DFT results

Q: What does MS-PBEl give for triclinic SnGe₃RuP₄ in P1 (remark: doubtful: it includes the strain energy of another functional's geometry)?
A: The energy of mixing from Ge4RuP4 and Sn4RuP4 in the P1 structure is 38.29 meV/atom.